- yttrium indium bismuth oxide (Y6InBiO2) (Fm-3m), uniaxial strain ε = +0.5% along [110]: r²SCAN N(E) within ~0.2 eV of E_F 0.891 states/eV per atom, energy relative to the unstrained structure 0.135 meV/atom, uniaxial stress (+ tensile, − compressive) 0.370 GPa